adsorbate-free Ru(0001), one impact of a neutral 75 eV Ar atom, perpendicular impact on a slab at 0 K, lateral offsets of 0.77 Å from an uppermost Ru and 1.30 Å from Ru lying 2.0 Å below the top, depth positive below the highest host atom by r²SCAN molecular dynamics (remark: one trajectory, not a mean) -> net potential-energy increase ΔE_p after 133.5 fs 37.46 eV, net potential-energy increase ΔE_p after 555.3 fs 20.03 eV
interstitial-type O defect near the interface of a monoclinic HfO2(001) layer on non-crystalline SiO2, 0.3 Å into the monoclinic HfO2 from interface 2, bonded to 2 Si at charge +2, bonded to 2 Si at charge -2, Fermi level at the VBM of monoclinic HfO2, against O2 molecules by hybrid DFT (HSE06) (remark: one site in one model; the defect moves or rebonds away from this site; not checked against measurements) -> E_f (q = +2) -1.61 eV, E_f (q = 0) 0.94 eV, E_f (q = -1) 3.73 eV, E_f (q = -2) 5.88 eV
the gas-phase protolysis SiI(CH3)2(N(CH3)2) + HI → SiI2(CH3)(N(CH3)2) + CH4 by PBE0-D3(BJ)//ωB97X-D3(BJ) -> Δ_rH(298 K) -79.9 kJ/mol
Cu at the Rh(111)/N-terminated wurtzite AlN(000-1) coincidence interface, 1 solute per 0.75 nm², 4:3 surface unit cell match, twist angle 30°, AlN strain -0.1% and -0.1% by RPBE (remark: the same calculation in r2SCAN missed its lab check; an idealized interface, with no sites tried inside the AlN) -> Δ(2γ_int) per solute atom in the Rice-Wang model, solute on the Rh fracture surface (negative = embrittling) 0.14 eV
GaAs(110), with one OH on each top Ga and one H on each top As, those unreacted As-H bonds that were held in place (6 per cell) around the step O-H* + MoO2Cl2 → O-MoO2Cl* + HCl, 1.4 nm² cell by finite-field PBEsol (remark: not checked against measurements; the product may have lower forms; each bond is taken as a local mode) -> integrated molar absorption coefficient summed over their IR stretching bands (after the step, field normal to the surface) 4 km/mol
gas-phase dissociative electron attachment e⁻ + Co(vtms)(CO)2(NO) → Co(vtms)(CO)2 + NO⁻, vtms: vinyltrimethylsilane by B2GP-PLYP-D3(BJ)//ωB97X-D3(BJ) (remark: not checked against measurements; spin-contaminated) -> thermodynamic threshold energy at 0 K 1.08 eV
α-Ge, vacancy–As complex (V_Ge–As_Ge), N↑ − N↓ equivalent to 1 μB at q = 0 and 0 μB at q = -1 by DD-r²SCAN (remark: the spin is unsure; depends on the cell's size; such barriers missed their lab check, and real ones can be far lower) -> nonradiative electron capture barrier in the Marcus approximation, charge state 0 before capture 0.78 eV, Marcus-theory energy barrier to hole capture, initial charge -1 0.03 eV
W(CO)6 adsorbed on a free monolayer of WSe2, coverage 0.66 per nm², intact by RPBE-D3//r²SCAN+rVV10 (remark: not checked against measurements) -> energy of adsorption, negative when adsorption is favorable -0.46 eV
fluorinated (001) surface of monoclinic HfO2 with a bridging F coverage of 7.6 nm⁻², surface Hf atom (bonded to 4 O and 2 F, and to F of the adsorbate; 0.9 Å below the adsorbate-free surface's top heavy atom) beside intact adsorbed MoF6, adsorbed at a surface density of 0.95 × 10¹⁴ per cm² by HSE06 ΔSCF on r²SCAN+rVV10 geometries (remark: its lab check passed, but had no case like this; one of several forms of this termination; the surface is metastable, as it has a lower form; partly dissociated, with a bond stretched by over 18%; its calibration, in a metal, may not carry over; at best metastable, as a reacted form is lower; less sure for a transition metal in a compound) -> Hf 4f7/2 core-level binding energy (CLBE, from the surface's pre-adsorption vacuum level, aligned to one measured peak) 22.90 eV
a-InGaZnO (In:Ga:Zn = 5:1:6), O atom (bonded to 1 In, 1 Ga and 2 Zn; 3.39 Å from the defect) at an O vacancy (charge 0; the missing O was bonded to 4 Zn; nearest metals Zn at 1.6 Å, Zn at 1.6 Å, Zn at 1.7 Å, Zn at 2.1 Å and Ga at 3.5 Å) by DFT (r2SCAN) (remark: not checked against measurements; a learned potential made the glass; with the core hole its sign may differ) -> initial-state chemical shift of the O 1s binding energy from its mean in the defect-free film -0.27 eV, O 1s BE shift (initial state only, same atom, defective minus pristine) -0.13 eV
Zr(CH3O)3Cl + CH3OH → Zr(CH3O)4 + HCl (gas-phase protonolysis) by r²SCAN-D4 on a saddle from the learned potential OrbMol-v2 (remark: not checked against measurements; DFT didn't confirm this saddle) -> singlet transition-state energy without ZPE relative to the free reactants 10.6 kJ/mol
glassy MgSiO3, reaction Mg-O + NH3 → Mg-NH2 + H-O of one molecule with one Mg-O bond, one 1.91 Å bond, chosen for its low-lying saddle point, between the attacked Mg (bonded to 5 O) and the leaving O (bonded to 1 Si and 2 Mg, at 88° and 170° to the bond) by PBE0-D3(BJ) on r²SCAN+rVV10 geometries (remark: not checked against measurements; a learned potential made the glass; other bonds change too; the search is unsure in glasses with a metal) -> ΔE(free molecule + empty glass → pre-reaction complex) -1.20 eV
amorphous In-Ga-Zn oxide (In:Ga:Zn = 1:4:1), Zn atom (bonded to 5 O; 3.97 Å from the defect) at an O vacancy holding one H (charge +1; as H on metal; the missing O was bonded to 3 Ga and 1 Zn; nearest metals Ga at 1.8 Å, Ga at 2.0 Å, Ga at 2.4 Å, Zn at 2.6 Å and Ga at 3.6 Å) by DFT (r2SCAN) (remark: not checked against measurements; a learned potential made the glass; without the cell's charged background, about 0.2 eV higher per unit of positive charge; with the core hole its sign may differ) -> initial-state chemical shift of the Zn 1s binding energy from its mean in the defect-free film -0.37 eV, Zn 1s BE shift (initial state only, same atom, defective minus pristine) 0.04 eV
Mo_Mg-doped MgZnO2 (Pmc2_1, 3.12% of Mg sites, 6.6×10^20 cm^-3), ordered alloy, periodic array of neutral dopants, at the undoped r2SCAN lattice, site symmetry 1, no spin-orbit coupling by TASK on r²SCAN geometries (remark: the same calculation in HSE06 missed its lab check; another form is close in energy, and other methods may prefer it; the mass is rough, as the band is strongly mixed; dopant states pin the Fermi level, so the carrier count is an estimate) -> optical m* for n-type carriers 0.492 m₀, unscreened plasma frequency 1.03 eV
α-Al2O3 [R-3c], Cu–N complex (Cu_i–N_O), charge +3, spin 3/2, about C1 symmetry, nucleus: N with 1 Cu at 1.93 Å and 4 Al at 1.96 to 2.27 Å, part of the defect and with the most spin by DD-PBE0 on HSE06 geometries (remark: the sign means little, as η is near 1) -> ¹⁴N quadrupole coupling constant e²qQ/h -4.57 MHz
bare W(110) slab, surface W atom (bonded to 10 W, and to 5 C of the adsorbate; 0.3 Å above the adsorbate-free surface's top heavy atom) beside the adsorbed product of the step C5H5* → C5H4* + H* (earlier: Cp is adsorbed alone), adsorbed at a surface density of 0.88 × 10¹⁴ per cm² by PBEsol ΔSCF on r²SCAN+rVV10 geometries (remark: its lab check passed, but had no case like this; the product may have lower forms) -> W 4f7/2 BE (vs. E_F, one-point calibration to experiment) 31.71 eV, W 4f7/2 CLS relative to the substrate component 0.32 eV